First-principles data

Compound, Space group, Theory, Result
AuCrSe₄, #10, SOGGA11-X, calculated widest DOS gap near the Fermi level EF 2.235 eV; calculated E_LUMO − E_HOMO 2.235 eV; max. atomic spin moment ms 3.165 μB
Al₈La₃Sr, #156, r2SCAN, lattice parameter a 5.767 Å; lattice parameter c 9.455 Å